Relaxed structures from a DFT study of Re on Al's site in YAl3N4 (Cm)

They can include metastable forms and reference structures, such as a clean host or a free molecule. Learned potentials proposed many of the starting structures, and made any amorphous part.

A periodic cell (Al26N36ReY9, charge -4, atomic moments summing to 1.5 μB), relaxed in r2SCAN with forces of up to 0.30 eV/Å left:
72
Lattice="0 -9.8123 0 9.1326 0 5.0285 -8.6343 -4.9061 5.0669" pbc="T T T"
N 0.157 -8.23 1.212
N 0.148 -4.785 1.187
N 0.107 -1.563 1.205
Al 1.82 -8.192 2.037
Al 1.825 -4.821 1.993
Al 1.802 -1.57 2.006
Al -1.28 -8.178 2.381
Al -1.274 -4.812 2.388
Al -1.331 -1.577 2.389
Al 4.524 -6.612 2.508
Al 4.451 -3.378 2.521
Al 4.518 -0.082 2.562
N -1.226 -6.494 3.247
N -1.222 -9.765 3.428
N -1.196 -3.177 3.387
N 4.565 -8.226 3.536
N 4.565 -1.757 3.524
N 4.546 -5.027 3.554
N 1.257 -11.318 3.843
N 1.203 -8.113 3.846
N 1.259 -4.738 3.761
N 6.976 -9.902 4.043
N -4.609 -9.813 3.973
N 7.162 -6.603 3.994
N -4.434 -13.033 4.089
N -4.533 -6.52 4.068
N 6.981 -3.415 4.062
Al 0.375 -9.717 4.422
Al 0.364 -6.357 4.4
Al 0.421 -3.155 4.391
Al -5.465 -11.461 4.513
Al 6.229 -8.248 4.496
Al 6.202 -1.712 4.5
Al -5.428 -8.157 4.553
Al 6.185 -5.006 4.575
Al -5.364 -4.854 4.606
Y -2.706 -10.035 5.04
Y 3.077 -11.443 5.102
Y -2.537 -6.736 5.108
Y 3.019 -8.025 5.154
Y 2.993 -4.941 5.2
Y -2.44 -3.487 5.231
N 1.126 -6.224 6.122
N 0.332 -12.756 6.362
N 3.349 -9.755 6.372
N -2.801 -8.457 6.415
N 3.447 -3.251 6.439
N -2.577 -11.592 6.509
N -5.842 -11.429 6.5
N 6.09 -8.212 6.539
N -5.848 -8.137 6.512
N 3.687 -6.513 6.485
N -2.725 -5.141 6.497
N 6.004 -11.433 6.56
N 0.068 -9.732 6.593
N -5.805 -4.888 6.567
N 6.103 -4.869 6.569
Re -0.635 -5.709 6.959
Al 5.065 -9.784 7.123
Al -0.828 -11.441 7.165
Al 5.296 -6.524 7.236
Al 5.134 -3.264 7.21
Al -1.141 -8.189 7.266
Al 1.92 -13.026 7.496
Al 1.904 -9.752 7.54
Al 2.193 -6.441 7.62
N 2.057 -11.403 8.512
N 2.153 -8.148 8.519
N 2.238 -4.775 8.571
Y 0.412 -4.896 9.807
Y 0.426 -8.072 9.876
Y 0.496 -11.421 10.076

A periodic cell (Al26N36ReY9, charge -3, atomic moments summing to 0.9 μB), relaxed in r2SCAN with forces of up to 0.18 eV/Å left:
72
Lattice="0 -9.8123 0 9.1326 0 5.0285 -8.6343 -4.9061 5.0669" pbc="T T T"
N 0.096 -8.236 1.214
N 0.123 -4.997 1.205
N 0.134 -1.58 1.226
Al 1.798 -8.23 2.002
Al 1.817 -4.976 1.98
Al 1.823 -1.606 2.016
Al -1.342 -8.222 2.4
Al -1.296 -4.978 2.406
Al -1.304 -1.63 2.398
Al 4.437 -6.43 2.518
Al 4.515 -3.206 2.495
Al 4.532 -9.725 2.558
N -1.21 -3.309 3.326
N -1.227 -9.853 3.43
N -1.213 -6.613 3.403
N 4.559 -8.052 3.513
N 4.575 -1.587 3.511
N 4.539 -4.784 3.55
N 1.25 -8.291 3.837
N 1.258 -5.052 3.755
N 1.23 -1.678 3.84
N -4.629 -9.806 3.97
N 6.956 -9.709 4.044
N 7.154 -3.2 3.978
N -4.482 -6.575 4.076
N 6.976 -6.385 4.079
N -4.554 -3.284 4.062
Al 0.433 -3.397 4.302
Al 0.369 -9.89 4.426
Al 0.412 -6.653 4.388
Al -5.454 -11.455 4.545
Al -5.487 -8.162 4.501
Al 6.19 -8.087 4.509
Al 6.228 -1.562 4.481
Al -5.409 -4.945 4.591
Al 6.179 -4.79 4.573
Y -2.72 -9.617 5.037
Y -2.577 -12.906 5.132
Y 3.072 -8.171 5.097
Y 3.057 -1.744 5.123
Y -2.512 -6.357 5.205
Y 2.992 -4.872 5.181
N 0.997 -3.632 6.111
N 0.317 -6.854 6.347
N -2.803 -11.188 6.424
N 3.341 -9.855 6.372
N 3.43 -6.545 6.433
N -5.863 -11.475 6.503
N -5.856 -8.186 6.49
N -2.592 -8.051 6.49
N -2.675 -4.701 6.511
N 3.62 -3.285 6.469
N 6.07 -1.609 6.544
N 0.054 -9.893 6.578
N 5.994 -8.175 6.567
N -5.804 -4.912 6.551
N 6.08 -4.912 6.582
Re -0.634 -4.097 7.003
Al 5.055 -9.825 7.125
Al -0.839 -8.177 7.147
Al 5.114 -6.535 7.204
Al 5.237 -3.275 7.226
Al -1.152 -11.429 7.289
Al 1.883 -9.865 7.526
Al 1.896 -6.591 7.485
Al 2.17 -3.35 7.614
N 2.119 -11.476 8.511
N 2.037 -8.215 8.497
N 2.186 -5.012 8.555
Y 0.382 -4.901 9.831
Y 0.414 -11.53 9.905
Y 0.484 -8.189 10.063

A periodic cell (Al26N36ReY9, charge -1, atomic moments summing to 0.8 μB), relaxed in r2SCAN with forces of up to 0.21 eV/Å left:
72
Lattice="0 -9.8123 0 9.1326 0 5.0285 -8.6343 -4.9061 5.0669" pbc="T T T"
N 0.12 -8.213 1.268
N 0.165 -4.898 1.316
N 0.118 -1.583 1.269
Al 1.818 -8.194 2.038
Al 1.818 -1.601 2.038
Al 1.871 -4.898 2.052
Al -1.338 -8.174 2.427
Al -1.331 -4.899 2.411
Al -1.339 -1.621 2.425
Al 4.451 -9.804 2.604
N -1.24 -9.804 3.428
N -1.208 -6.534 3.38
N 4.715 -4.899 3.398
N -1.212 -3.264 3.38
N 4.581 -8.101 3.512
N 4.578 -1.693 3.513
N 1.251 -8.183 3.879
N 1.343 -4.897 3.909
N 1.247 -1.613 3.877
N -4.625 -9.803 3.978
N -4.56 -6.522 4.026
N -4.56 -3.276 4.027
N 6.923 -9.804 4.05
Al 0.38 -9.804 4.409
Al 0.411 -6.518 4.393
Al 6.324 -4.898 4.436
Al 0.408 -3.279 4.391
Al -5.479 -11.456 4.501
Al -5.482 -8.152 4.501
Al 6.213 -8.135 4.505
Al -5.488 -4.899 4.531
Al 6.212 -1.659 4.506
Y 3.088 -11.476 5.104
Y -2.707 -9.805 5.062
Y 3.094 -8.139 5.103
Y -2.589 -6.436 5.133
Y 3.256 -4.902 5.051
Y -2.588 -3.36 5.135
N -2.564 -11.467 6.404
N 3.365 -9.808 6.389
N -2.567 -8.141 6.403
N 0.261 -6.672 6.389
N 3.415 -6.511 6.423
N 3.416 -3.293 6.424
N 0.264 -3.12 6.385
N -5.825 -11.448 6.501
N 0.123 -9.803 6.512
N -5.826 -8.161 6.5
N 6.016 -8.159 6.538
N -5.829 -4.898 6.547
N 6.049 -4.9 6.478
N 6.016 -1.638 6.537
N -2.724 -4.901 6.638
Al -0.844 -11.428 7.133
Al 5.069 -9.805 7.131
Al -0.847 -8.179 7.135
Re -0.771 -4.894 7.083
Al 5.106 -6.525 7.172
Al 5.107 -3.272 7.173
Al -4.077 -11.448 7.505
Al 1.907 -9.806 7.525
Al -4.078 -8.16 7.507
Al 1.925 -6.533 7.51
Al 1.925 -3.266 7.511
N 2.04 -11.446 8.493
N 2.037 -8.166 8.49
N 2.038 -4.901 8.489
N -1.438 -11.452 9.005
N -1.439 -8.154 9.006
Y 0.341 -4.9 9.935
Y 0.508 -11.447 10.075
Y 0.507 -8.16 10.075

A periodic cell (Al26N36ReY9, charge -1, atomic moments summing to 2.5 μB), relaxed in r2SCAN with forces of up to 0.22 eV/Å left:
72
Lattice="0 -9.8123 0 9.1326 0 5.0285 -8.6343 -4.9061 5.0669" pbc="T T T"
N 0.12 -8.218 1.266
N 0.168 -4.898 1.324
N 0.12 -1.58 1.267
Al 1.808 -8.193 2.053
Al 1.872 -4.898 2.063
Al 1.81 -1.6 2.053
Al -1.344 -8.186 2.413
Al -1.333 -4.901 2.412
Al -1.344 -1.614 2.411
Al 4.445 -9.801 2.584
N -1.246 -9.807 3.426
N -1.21 -6.545 3.364
N 4.724 -4.897 3.392
N -1.211 -3.256 3.361
N 4.599 -8.113 3.511
N 4.599 -1.679 3.508
N 1.23 -8.171 3.896
N 1.332 -4.897 3.923
N 1.23 -1.62 3.893
N -4.626 -9.805 3.976
N 6.991 -9.808 4.047
N -4.565 -6.536 4.013
N -4.566 -3.261 4.01
Al 0.367 -9.803 4.421
Al 0.382 -6.504 4.421
Al 6.326 -4.899 4.44
Al 0.383 -3.291 4.415
Al -5.482 -11.453 4.504
Al -5.483 -8.158 4.505
Al 6.234 -8.158 4.502
Al 6.234 -1.642 4.503
Al -5.452 -4.898 4.561
Y 3.259 -4.902 5.036
Y 3.09 -11.477 5.094
Y -2.708 -9.799 5.059
Y 3.093 -8.143 5.097
Y -2.607 -6.452 5.088
Y -2.607 -3.329 5.085
N 0.251 -12.939 6.435
N -2.566 -11.466 6.399
N 3.353 -9.81 6.393
N -2.563 -8.131 6.4
N 0.257 -6.666 6.449
N 3.405 -6.509 6.417
N 3.407 -3.297 6.415
N -5.828 -11.45 6.511
N 0.11 -9.804 6.525
N -5.828 -8.158 6.51
N 6.007 -8.162 6.527
N 6.042 -4.902 6.478
N 6.008 -1.637 6.526
N -5.84 -4.897 6.574
N -2.758 -4.886 6.576
Re -0.794 -4.891 6.987
Al -0.853 -11.423 7.136
Al 5.061 -9.806 7.126
Al -0.85 -8.182 7.138
Al 5.098 -6.533 7.163
Al 5.099 -3.268 7.162
Al -4.072 -11.455 7.506
Al 1.9 -9.809 7.534
Al -4.071 -8.152 7.506
Al 1.943 -6.516 7.537
Al 1.942 -3.289 7.533
N 2.04 -11.452 8.5
N 2.04 -8.166 8.499
N 2.124 -4.902 8.536
N -1.437 -11.454 9.004
N -1.437 -8.156 9.004
Y 0.401 -4.903 9.922
Y 0.509 -11.438 10.078
Y 0.509 -8.166 10.077

A periodic cell (Al26N36ReY9, charge +1, atomic moments summing to 0.9 μB), relaxed in r2SCAN with forces of up to 0.17 eV/Å left:
72
Lattice="0 -9.8123 0 9.1326 0 5.0285 -8.6343 -4.9061 5.0669" pbc="T T T"
N 0.151 -8.241 1.215
N 0.149 -1.576 1.216
N 0.168 -4.908 1.264
N 2.82 -9.815 1.6
Al 1.806 -8.193 2.068
Al 1.823 -4.907 2.08
Al 1.805 -1.622 2.069
Al -1.317 -4.91 2.35
Al -1.314 -8.226 2.356
Al -1.315 -1.595 2.357
Al 4.505 -6.532 2.5
Al 4.504 -3.286 2.501
Al 4.466 -9.816 2.652
N -1.311 -6.563 3.287
N -1.315 -3.26 3.288
N -1.208 -9.816 3.383
N 4.568 -8.125 3.536
N 4.628 -4.909 3.498
N 4.564 -1.693 3.539
N 6.974 -9.815 3.858
N 1.207 -8.163 3.903
N 1.202 -4.906 3.911
N 1.205 -1.65 3.903
N -4.663 -13.059 4.008
N -4.545 -9.815 4
N -4.663 -6.572 4.009
Al 0.294 -6.546 4.302
Al 0.292 -3.268 4.303
Al 0.369 -9.813 4.411
Al 6.287 -4.908 4.428
Al 6.214 -8.155 4.455
Al 6.212 -1.661 4.456
Al -5.432 -11.349 4.656
Al -5.433 -8.282 4.656
Al -5.393 -4.909 4.801
Y -2.635 -9.817 5.046
Y 3.068 -11.493 5.132
Y 3.073 -8.142 5.128
Y -2.642 -6.521 5.086
Y 3.113 -4.912 5.105
Y -2.643 -3.291 5.088
N -0.211 -6.566 6.23
N -0.208 -3.243 6.231
N -2.683 -11.442 6.412
N 3.378 -9.817 6.397
N -2.686 -8.185 6.41
N 3.573 -6.518 6.407
N 6.131 -4.911 6.428
N 3.573 -3.307 6.407
N 0.078 -9.812 6.526
N 6.076 -8.218 6.461
N -2.805 -4.909 6.528
N 6.075 -1.601 6.461
N -5.847 -11.439 6.569
N -5.848 -8.189 6.569
Re -0.852 -4.904 6.964
Al -0.955 -11.425 7.117
Al 5.095 -9.816 7.111
Al -0.958 -8.2 7.116
Al 5.296 -6.548 7.066
Al 5.296 -3.272 7.066
Al 1.947 -9.817 7.556
Al 2.748 -6.547 7.989
Al 2.747 -3.276 7.988
N 2.151 -11.425 8.559
N 2.15 -8.21 8.559
N 2.249 -4.912 8.672
N -1.464 -11.466 8.971
N -1.464 -8.16 8.97
Y 0.395 -4.907 9.85
Y 0.506 -11.465 10.021
Y 0.504 -8.165 10.022

A periodic cell (Al26N36ReY9, charge +3, atomic moments summing to 0.9 μB), relaxed in r2SCAN with forces of up to 0.16 eV/Å left:
72
Lattice="0 -9.8123 0 9.1326 0 5.0285 -8.6343 -4.9061 5.0669" pbc="T T T"
N 0.163 -8.205 1.278
N 0.158 -4.908 1.299
N 0.162 -1.613 1.279
N 2.826 -9.815 1.563
Al 1.827 -8.167 2.093
Al 1.83 -4.907 2.082
Al 1.827 -1.648 2.093
Al -1.32 -8.22 2.385
Al -1.327 -4.909 2.376
Al -1.321 -1.599 2.386
Al 4.471 -9.814 2.586
N -1.314 -6.563 3.342
N -1.314 -3.256 3.343
N -1.199 -9.816 3.393
N 4.647 -8.164 3.479
N 4.648 -4.908 3.487
N 4.647 -1.651 3.48
N 1.23 -8.156 3.942
N 1.201 -4.907 3.922
N 1.229 -1.656 3.943
N -4.707 -13.065 3.984
N -4.564 -9.815 3.99
N -4.706 -6.564 3.984
Al 0.316 -6.541 4.284
Al 0.318 -3.273 4.282
Al 0.378 -9.813 4.434
Al 6.287 -4.907 4.449
Al 6.251 -8.127 4.463
Al 6.251 -1.688 4.464
Al -5.47 -11.34 4.64
Al -5.468 -8.289 4.641
Al -5.451 -4.909 4.745
Y -2.723 -13.071 5.041
Y -2.651 -9.809 5.027
Y -2.724 -6.554 5.039
Y 3.138 -11.477 5.092
Y 3.138 -8.157 5.091
Y 3.117 -4.911 5.085
N -0.279 -6.492 6.29
N -0.272 -3.313 6.286
N -2.666 -11.443 6.388
N 3.37 -9.817 6.392
N -2.668 -8.179 6.388
N 6.081 -8.215 6.447
N 3.545 -6.528 6.383
N 6.122 -4.909 6.447
N 3.544 -3.295 6.384
N 6.08 -1.603 6.449
N 0.068 -9.812 6.531
N -2.692 -4.907 6.487
N -5.834 -11.436 6.571
N -5.834 -8.191 6.572
Al 5.264 -6.545 7.041
Re -0.87 -4.899 7.018
Al 5.263 -3.275 7.042
Al -0.985 -11.378 7.145
Al 5.082 -9.815 7.11
Al -0.985 -8.245 7.144
Al 1.927 -9.816 7.537
Al -4.108 -11.431 7.55
Al -4.11 -8.196 7.552
Al 2.716 -6.56 7.961
Al 2.715 -3.261 7.962
N 2.112 -11.424 8.547
N 2.115 -8.21 8.549
N 2.178 -4.911 8.62
N -1.508 -4.909 8.9
N -1.458 -11.453 8.982
N -1.458 -8.173 8.981
Y 0.503 -11.455 10.047
Y 0.503 -8.173 10.046
Y 0.481 -4.908 10

A periodic cell (Al26N36ReY9, charge +2, atomic moments summing to 1.8 μB), relaxed in r2SCAN with forces of up to 0.21 eV/Å left:
72
Lattice="0 -9.8123 0 9.1326 0 5.0285 -8.6343 -4.9061 5.0669" pbc="T T T"
N 0.174 -8.126 1.294
N 0.147 -4.891 1.306
N 0.173 -1.654 1.294
Al 1.868 -8.153 2.008
Al 1.866 -1.627 2.007
Al 1.838 -4.889 2.078
Al -1.296 -8.084 2.395
Al -1.348 -4.889 2.403
Al -1.298 -1.695 2.395
N -1.183 -9.796 3.33
N 4.682 -8.154 3.449
N -1.212 -6.5 3.425
N 4.701 -4.891 3.418
N -1.214 -3.28 3.426
N 4.683 -1.628 3.448
N -4.734 -9.795 3.926
N 1.204 -8.112 3.909
N 1.203 -1.668 3.908
N -4.612 -6.494 3.965
N 1.306 -4.888 3.957
N -4.613 -3.283 3.967
Al 6.31 -8.157 4.45
Al 6.308 -4.89 4.429
Al 6.312 -1.622 4.45
Al 0.356 -6.448 4.479
Al -5.522 -4.89 4.462
Al 0.353 -3.33 4.48
Al -5.479 -11.531 4.589
Re 0.409 -9.797 4.562
Al -5.479 -8.059 4.588
Y 3.168 -11.422 5.032
Y -2.736 -9.793 5.001
Y 3.169 -8.165 5.032
Y -2.706 -6.488 5.043
Y -2.705 -3.293 5.042
Y 3.246 -4.891 5.052
N -2.645 -11.429 6.344
N -0.186 -9.797 6.317
N 3.538 -9.796 6.33
N -2.644 -8.162 6.344
N 3.373 -6.55 6.375
N -2.567 -4.89 6.429
N 3.372 -3.228 6.374
N -5.815 -11.438 6.548
N -5.814 -8.154 6.547
N 6.098 -8.137 6.495
N 0.089 -6.534 6.505
N -5.821 -4.89 6.526
N 6.022 -4.888 6.464
N 0.09 -3.246 6.505
N 6.095 -1.641 6.495
Al 5.227 -9.796 7.028
Al -0.968 -11.503 7.117
Al -0.969 -8.087 7.119
Al 5.078 -6.525 7.115
Al 5.077 -3.252 7.117
Al -0.868 -4.889 7.161
Al -4.069 -11.43 7.522
Al -4.069 -8.164 7.521
Al 1.903 -6.534 7.495
Al -4.049 -4.89 7.532
Al 1.903 -3.246 7.495
Al 2.669 -9.795 7.902
N 2.099 -11.453 8.515
N 2.099 -8.138 8.515
N 1.995 -4.89 8.463
N -1.44 -14.7 9.016
N -1.446 -11.432 8.959
N -1.448 -8.159 8.961
Y 0.504 -11.409 10.019
Y 0.503 -8.182 10.018
Y 0.492 -14.705 10.083

A periodic cell (Al26N36ReY9, charge +2), relaxed in r2SCAN with forces of up to 0.38 eV/Å left:
72
Lattice="0 -9.8123 0 9.1326 0 5.0285 -8.6343 -4.9061 5.0669" pbc="T T T"
N 0.179 -8.072 1.239
N 0.141 -4.856 1.305
N 0.198 -1.62 1.328
Al 1.842 -8.13 2.014
Al 1.909 -1.612 1.97
Al 1.834 -4.883 2.078
Al -1.261 -8.031 2.385
Al -1.363 -4.859 2.394
Al -1.292 -1.661 2.405
N -1.141 -9.709 3.303
N -1.252 -6.444 3.419
N 4.701 -4.89 3.416
N -1.201 -3.248 3.437
N 4.685 -1.635 3.44
N 4.644 -8.152 3.478
N -4.71 -9.797 3.934
N 1.097 -8.101 3.866
N 1.179 -1.661 3.948
N 7.18 -9.795 3.953
N -4.62 -6.498 3.961
N 1.303 -4.893 3.959
N -4.615 -3.288 3.964
Al 6.304 -4.886 4.43
Al 6.313 -1.623 4.445
Al 6.285 -8.153 4.473
Al 0.327 -6.461 4.453
Al -5.525 -4.894 4.458
Al 0.338 -3.375 4.52
Al -5.474 -11.531 4.592
Re 0.422 -9.913 4.597
Al -5.472 -8.074 4.577
Y 3.205 -11.432 5.05
Y -2.695 -9.81 4.98
Y 9.112 -9.771 5.021
Y 3.035 -8.225 5.016
Y -2.717 -6.496 5.049
Y -2.712 -3.303 5.041
Y 3.249 -4.92 5.053
N -2.64 -11.439 6.346
N -0.135 -9.81 6.338
N 3.594 -9.817 6.332
N -2.63 -8.189 6.338
N 3.362 -6.597 6.36
N -2.573 -4.892 6.435
N 3.369 -3.251 6.372
N -5.815 -11.425 6.549
N -5.807 -8.149 6.542
N 6.121 -8.121 6.499
N 0.086 -6.54 6.506
N -5.819 -4.874 6.532
N 6.011 -4.881 6.456
N 0.089 -3.263 6.515
N 6.115 -1.642 6.498
Al 5.266 -9.777 7.027
Al -0.974 -11.529 7.133
Al -0.961 -8.088 7.119
Al 5.072 -6.542 7.103
Al 5.075 -3.257 7.114
Al -0.876 -4.903 7.17
Al -4.051 -14.69 7.545
Al -4.072 -11.433 7.528
Al -4.057 -8.175 7.517
Al 1.905 -6.548 7.492
Al 1.909 -3.261 7.502
Al 2.695 -9.808 7.888
N 2.115 -11.461 8.502
N 2.098 -8.162 8.514
N 1.988 -4.907 8.469
N -1.46 -11.436 8.965
N -1.437 -8.161 8.963
Y 0.504 -11.361 9.986
Y 0.511 -8.14 10.031

A periodic cell (Al26N36ReY9, atomic moments summing to 1.8 μB), relaxed in r2SCAN with forces of up to 0.25 eV/Å left:
72
Lattice="0 -9.8123 0 9.1326 0 5.0285 -8.6343 -4.9061 5.0669" pbc="T T T"
Y -0.054 -9.812 0.102
N 0.132 -4.906 1.328
N 0.174 -8.13 1.39
N 0.174 -1.68 1.389
Al 1.89 -8.159 2.07
Al 1.835 -4.905 2.08
Al 1.888 -1.65 2.07
Al -3.729 -9.815 2.199
Al -1.431 -8.101 2.328
Al -1.432 -1.71 2.328
Al -1.354 -4.905 2.441
N -1.843 -9.811 2.87
N 4.691 -8.163 3.398
N -1.233 -6.545 3.441
N 4.739 -4.906 3.425
N -1.232 -3.267 3.441
N 4.691 -1.647 3.397
N 1.247 -4.904 3.949
N 1.316 -8.123 3.993
N -4.645 -6.52 3.962
N -4.647 -3.289 3.963
N 1.309 -1.682 3.994
N -4.539 -9.81 4.128
Al 6.309 -8.145 4.429
Al 6.308 -1.668 4.428
Al -5.455 -11.43 4.519
Al -5.456 -8.192 4.518
Al 0.355 -6.504 4.492
Al -5.548 -4.906 4.491
Al 6.336 -4.905 4.461
Al 0.354 -3.306 4.495
Re 0.792 -9.809 4.824
Y -2.735 -13.085 5.05
Y -8.593 -11.449 5.045
Y -2.465 -9.812 4.979
Y -8.592 -8.174 5.045
Y 3.195 -4.909 4.99
Y -2.734 -6.54 5.051
Y 3.35 -11.4 5.163
Y 3.354 -8.228 5.167
N -2.545 -11.437 6.378
N -2.544 -8.189 6.38
N 5.981 -8.008 6.352
N 3.315 -6.495 6.386
N -2.56 -4.906 6.399
N 3.313 -3.32 6.386
N 5.982 -1.807 6.351
N 0.101 -6.537 6.528
N -5.824 -4.905 6.542
N 6.024 -4.906 6.494
N 0.101 -3.275 6.529
N -5.815 -11.442 6.553
N 3.653 -9.818 6.564
N -5.815 -8.181 6.553
N 0.154 -9.813 6.669
Al 5.035 -6.494 7.1
Al 5.034 -3.317 7.099
Al -0.886 -11.506 7.178
Al -0.886 -8.117 7.178
Al -0.871 -4.906 7.167
Al -4.036 -11.425 7.488
Al -4.037 -8.199 7.488
Al 1.88 -6.524 7.527
Al -4.046 -4.905 7.51
Al 1.879 -3.288 7.528
Al 2.117 -9.813 7.584
N 2.068 -11.456 8.504
N 2.069 -8.169 8.501
N 1.939 -4.907 8.549
N -1.399 -11.441 9
N -1.399 -8.181 9.001
N -1.443 -4.906 9.019

A periodic cell (Al26N36ReY9), relaxed in r2SCAN with forces of up to 0.41 eV/Å left:
72
Lattice="0 -9.8123 0 9.1326 0 5.0285 -8.6343 -4.9061 5.0669" pbc="T T T"
Y -0.052 -9.811 0.116
N 0.131 -4.906 1.33
N 0.188 -8.128 1.411
N 0.188 -1.681 1.41
Al 1.917 -8.15 2.05
Al 1.834 -4.904 2.08
Al 1.914 -1.659 2.056
Al -3.723 -9.813 2.22
Al -1.435 -8.098 2.33
Al -1.434 -1.717 2.33
Al -1.356 -4.907 2.443
N -1.848 -9.813 2.861
N 4.689 -8.161 3.399
N -1.232 -6.543 3.45
N 4.742 -4.906 3.426
N 4.691 -1.651 3.399
N -1.232 -3.271 3.45
N 7.196 -9.811 3.964
N 1.285 -8.129 4.008
N -4.653 -6.521 3.959
N 1.242 -4.9 3.955
N -4.657 -3.289 3.959
N 1.281 -1.666 4.021
N -4.512 -9.81 4.141
Al 6.314 -8.135 4.422
Al 6.316 -1.676 4.422
Al -5.461 -11.413 4.491
Al -5.46 -8.208 4.49
Al 0.339 -6.482 4.523
Al -5.552 -4.907 4.481
Al 6.338 -4.905 4.464
Al 0.34 -3.319 4.522
Re 0.848 -9.798 4.699
Y -8.588 -11.451 5.044
Y -2.437 -9.814 4.986
Y -8.586 -8.173 5.046
Y 3.196 -4.906 4.989
Y -2.747 -13.086 5.054
Y -2.744 -6.542 5.056
Y 3.377 -11.378 5.187
Y 3.381 -8.251 5.193
N 5.983 -7.998 6.348
N 5.983 -1.815 6.349
N -2.545 -11.441 6.378
N -2.542 -8.188 6.381
N 3.31 -6.492 6.387
N -2.567 -4.907 6.405
N 3.311 -3.321 6.389
N -5.811 -11.436 6.546
N -5.812 -8.183 6.547
N 0.099 -6.531 6.529
N -5.823 -4.906 6.544
N 6.023 -4.906 6.5
N 0.099 -3.286 6.528
N 3.656 -9.818 6.602
N 0.144 -9.818 6.675
Al 5.033 -6.489 7.102
Al 5.033 -3.325 7.104
Al -0.869 -11.477 7.165
Al -0.867 -8.154 7.168
Al -0.878 -4.907 7.178
Al -4.031 -11.422 7.487
Al 2.005 -9.815 7.512
Al -4.032 -8.204 7.487
Al 1.874 -6.525 7.528
Al -4.046 -4.907 7.521
Al 1.873 -3.29 7.527
N 2.056 -11.452 8.488
N 2.058 -8.176 8.486
N 1.929 -4.907 8.556
N -1.393 -11.434 8.997
N -1.393 -8.187 8.999

A periodic cell (Al53N72ReY18, atomic moments summing to 1.7 μB), relaxed in r2SCAN:
144
Lattice="-6.4205 -3.2708 -10.0826 -5.9223 -11.4476 0.0128 -11.8446 6.5415 0.0256" pbc="T T T"
Y -12.288 -4.897 -10.055
Y -12.295 -1.63 -10.056
Y -24.167 -8.177 -10.038
N -12.179 -13.025 -8.782
N -18.091 1.587 -8.759
N -12.207 -9.797 -8.721
N -18.134 -8.174 -8.692
N -12.189 -6.538 -8.713
N -18.118 -4.925 -8.695
N -12.167 -3.264 -8.703
N -18.113 -1.67 -8.7
N -12.202 0.017 -8.718
N -15.464 -9.796 -8.614
N -21.384 -8.175 -8.575
N -9.527 -8.191 -8.615
N -15.445 -6.541 -8.594
N -21.361 -4.896 -8.593
N -9.523 -4.923 -8.633
N -15.438 -3.28 -8.594
N -9.534 -1.607 -8.648
N -15.437 -0.016 -8.6
Al -10.499 -9.807 -7.988
Al -16.423 -8.17 -7.96
Al -22.335 -6.509 -8.012
Al -10.478 -6.545 -7.983
Al -16.41 -4.916 -7.962
Al -10.447 -3.265 -7.982
Al -16.407 -1.655 -7.966
Al -10.491 0.014 -7.986
Al -16.404 1.606 -8.018
Al -7.739 -4.938 -7.686
Al -7.747 -1.598 -7.692
Al -13.703 -9.787 -7.63
Al -19.613 -8.178 -7.579
Al -13.672 -6.53 -7.608
Al -19.603 -4.919 -7.586
Al -13.663 -3.269 -7.613
Al -19.614 -1.665 -7.612
Al -13.672 0.001 -7.597
N -7.602 -3.266 -6.85
N -7.669 -6.571 -6.658
N -13.607 -11.418 -6.643
N -13.569 -8.163 -6.622
N -19.51 -6.547 -6.581
N -13.534 -4.894 -6.623
N -19.478 -3.285 -6.608
N -13.537 -1.644 -6.624
N -13.59 1.634 -6.598
N -5.231 -1.524 -6.189
N -17.07 1.525 -6.157
N -11.067 -9.788 -6.121
N -16.99 -8.179 -6.096
N -11.056 -6.533 -6.119
N -16.975 -4.922 -6.097
N -10.985 -3.263 -6.102
N -16.972 -1.664 -6.098
N -11.068 0.007 -6.122
Al -12.006 -11.367 -5.607
Al -11.948 -8.157 -5.603
Al -6.072 -6.625 -5.619
Al -17.878 -6.546 -5.567
Al -11.913 -4.884 -5.6
Al -17.863 -3.293 -5.583
Al -11.917 -1.646 -5.6
Al -11.958 1.635 -5.586
Re -5.847 -3.27 -5.427
Y -8.977 -3.269 -5.105
Y -9.135 -9.839 -5.032
Y -15.059 -8.175 -5.005
Y -9.142 -6.54 -5.027
Y -15.038 -4.899 -5.018
Y -3.286 -1.698 -5.032
Y -15.034 -1.613 -5.016
Y -9.155 -0.006 -5.022
Y -15.126 1.697 -5.005
N -8.963 -11.483 -3.697
N -8.967 -8.189 -3.698
N -14.866 -6.531 -3.67
N -8.943 -4.882 -3.699
N -14.882 -3.259 -3.674
N -8.938 -1.663 -3.693
N -14.877 0.034 -3.684
N -8.938 1.629 -3.685
N -12.212 -8.17 -3.559
N -6.298 -6.551 -3.568
N -12.207 -4.895 -3.56
N -12.209 -1.631 -3.559
N -6.291 0.002 -3.566
N -14.773 3.271 -3.607
N -18.093 -6.537 -3.527
N -18.143 -3.279 -3.545
N -12.166 1.626 -3.543
N -6.205 -3.275 -3.408
Al -7.27 -8.192 -2.952
Al -13.167 -6.532 -2.932
Al -19.103 -4.927 -2.925
Al -7.273 -4.941 -2.907
Al -13.178 -3.263 -2.935
Al -7.267 -1.603 -2.901
Al -13.171 0.017 -2.94
Al -7.244 1.642 -2.936
Al -13.102 3.269 -2.909
Al -10.446 -8.174 -2.581
Al -16.345 -6.532 -2.556
Al -10.436 -4.885 -2.592
Al -16.367 -3.273 -2.566
Al -10.432 -1.652 -2.586
Al -16.346 0.002 -2.562
Al -4.505 -0.004 -2.581
Al -10.417 1.622 -2.572
Al -4.401 -3.274 -2.521
N -10.324 -9.81 -1.602
N -10.325 -6.529 -1.608
N -16.243 -4.9 -1.568
N -4.368 -4.927 -1.577
N -10.312 -3.269 -1.581
N -16.228 -1.634 -1.593
N -4.37 -1.624 -1.579
N -10.296 -0.013 -1.59
N -10.293 3.266 -1.604
N -7.84 -8.17 -1.09
N -13.74 -6.536 -1.056
N -7.825 -4.911 -1.06
N -13.743 -3.27 -1.061
N -13.724 -0.007 -1.063
N -1.895 0.007 -1.092
N -7.804 1.633 -1.065
N -7.809 -1.633 -1.05
N -13.726 3.265 -1.029
Al -8.714 -9.807 -0.572
Al -8.725 -6.539 -0.562
Al -14.634 -4.902 -0.55
Al -14.626 -1.633 -0.556
Al -2.764 -1.634 -0.557
Al -8.694 3.268 -0.563
Al -8.709 -3.268 -0.546
Al -8.698 0.001 -0.546
Al -14.61 1.621 -0.528
Y -5.903 -8.131 -0.034
Y -11.811 -6.531 0.024
Y -5.886 -4.89 0.012
Y -11.818 -3.278 0.027
Y -11.8 -0.027 0.023
Y -11.789 3.222 0.006
